{"compound": "tetragonal La8Ir5Cu", "space_group": "I-4", "method": "DFT-r2SCAN", "DOS at the Fermi level (SOC included) [per eV per atom]": 0.27, "atomisation energy per atom including spin-orbit effects [eV/atom]": 5.41}